Simulation summary

Crystal  Space group  System  Method  Remark  Result
tetragonal VNi₂Ga  I4/mmm, no. 139  (100)-oriented surface, 3.9 Å film  PBEsol+DMFT  -  largest local d moment surviving at long times in the paramagnet 0.723 Bohr magnetons; maximum instantaneous local moment of a d shell 2.111 Bohr magnetons; quasiparticle mass enhancement 1/Z 1.532
cubic Fe₇Rh  Im3̄m, no. 229  -  PBEsol+DMFT  -  largest local d moment surviving at long times in the paramagnet 2.295 Bohr magnetons; maximum instantaneous local moment of a d shell 2.617 Bohr magnetons
MnFe2Co2  P-1  -  PBEsol+DMFT  -  largest local d moment surviving at long times in the paramagnet 2.413 Bohr magnetons; maximum instantaneous local moment of a d shell 2.947 Bohr magnetons
rhombohedral Ag₆NiF₈  R3̄, no. 148  neutral interstitial He (Heᵢ), 30-atom cell  PBEsol+DMFT  -  largest local d moment surviving at long times in the paramagnet 1.920 Bohr magnetons; maximum instantaneous local moment of a d shell 1.941 Bohr magnetons
MoVTe4  P-3m1  -  PBEsol+DMFT  -  largest local d moment surviving at long times in the paramagnet 0.767 Bohr magnetons; maximum instantaneous local moment of a d shell 2.003 Bohr magnetons
full-Heusler TiMn₂Al  -  (110)-oriented surface, 8.3 Å film  PBEsol+DMFT  -  largest local d moment surviving at long times in the paramagnet 2.840 Bohr magnetons; maximum instantaneous local moment of a d shell 3.180 Bohr magnetons
tetragonal FeBi₂  I4/mcm, no. 140  (101)-oriented surface, 6.5 Å film  PBEsol+DMFT  -  largest local d moment surviving at long times in the paramagnet 2.229 Bohr magnetons; maximum instantaneous local moment of a d shell 2.522 Bohr magnetons
DyCo2Si2  I4/mmm  -  PBEsol+DMFT  -  largest local d moment surviving at long times in the paramagnet 0.133 Bohr magnetons; maximum instantaneous local moment of a d shell 1.371 Bohr magnetons; quasiparticle mass enhancement 1/Z 1.231
tetragonal Fe₆CoNi  P4/mmm, no. 123  -  PBEsol+DMFT  -  largest local d moment surviving at long times in the paramagnet 2.015 Bohr magnetons; maximum instantaneous local moment of a d shell 2.458 Bohr magnetons
tetragonal MnGaGe  P4/nmm, no. 129  -  PBEsol+DMFT  -  largest local d moment surviving at long times in the paramagnet 2.410 Bohr magnetons; maximum instantaneous local moment of a d shell 2.900 Bohr magnetons
Cu3V2O8  P21/c  -  PBEsol+DMFT  not the ground state  largest local d moment surviving at long times in the paramagnet 0.877 Bohr magnetons; maximum instantaneous local moment of a d shell 0.964 Bohr magnetons
rhombohedral Mn₄CrSe₈  R3̄m, no. 166  neutral vacancy on the Se sublattice (VSe) (3-fold site), 26-atom cell  PBEsol+DMFT  -  largest local d moment surviving at long times in the paramagnet 4.176 Bohr magnetons; maximum instantaneous local moment of a d shell 4.258 Bohr magnetons
Mg2TiAu3  P4/mmm  (101) surface, 12.1 Å film  PBEsol+DMFT  -  largest local d moment surviving at long times in the paramagnet 0.839 Bohr magnetons; maximum instantaneous local moment of a d shell 1.792 Bohr magnetons; quasiparticle mass enhancement 1/Z 1.608
wurtzite-stannite Cu₂ZnGeS₄  -  Co incorporated on the Cu sublattice (CoCu), 12.5% Co  PBEsol+DMFT  -  largest local d moment surviving at long times in the paramagnet 1.897 Bohr magnetons; maximum instantaneous local moment of a d shell 1.972 Bohr magnetons
Ba2CoAgN  P4/mmm  -  PBEsol+DMFT  -  largest local d moment surviving at long times in the paramagnet 1.067 Bohr magnetons; maximum instantaneous local moment of a d shell 1.805 Bohr magnetons
TiMoN  P4/nmm  neutral Ti vacancy, 24-atom cell  PBEsol+DMFT  -  largest local d moment surviving at long times in the paramagnet 0.126 Bohr magnetons; maximum instantaneous local moment of a d shell 1.745 Bohr magnetons